With PBEsol, we obtain for RbKS3 (space group Cmc21) (-1.5% uniaxial strain along [001]) an a of 7.382 Å, a cell length b of 10.05 Å, a c of 7.364 Å, a calculated density of 2.683 g/cm3, an avg. NN distance rNN of 2.530 Å and a distance from potassium to the closest atom in its first coordination shell of 3.115 Å.